First-principles data

The (10-10) surface plane of InBiSe₂ (space group R-3m) (6.1-Å-thick slab) was studied in HISS+SOC, where its computed minimum direct energy gap equals 0.712 eV.

Within HSE06, Sn on the Fe site (Sn(Fe)) in LiFeW₂O₈ (space group C2/c) (substituted fraction x = 1/4) (remark: not the ground state) is found to have a computed maximum bandgap in the neighbourhood of the Fermi energy of 2.607 eV, a computed E_LUMO − E_HOMO of 0.136 eV, a total spin moment per cell of 14 Bohr magnetons and a highest spin magnetic moment among all atomic sites of 4.203 Bohr magnetons.